Compound & Symmetry & Case & Functional & Thickness for OD 3 at 193 nm [nm] & Thin-film refractive index (n) at λ = 193 nm & 193 nm k value of the film \\
\hline
hexagonal Sb$_2$Te & - & gap: HSE06 & r²SCAN+D4, with independent particles & 75 & 1.04 & 1.49 \\
PbPd$_2$O$_4$ & I4$_1$/a & gap: HSE06 & PBEsol, with independent particles & 70 & 1.89 & 1.53 \\
cubic BSb & - & gap: G0W0 & r²SCAN with the gap of G0W0 from r²SCAN, with independent particles & 31 & 2.24 & 3.26 \\
Ca$_3$Be$_2$Ge$_4$ & C2/m & gap: HSE06 & r²SCAN, with independent particles & 55 & 1.38 & 2.00 \\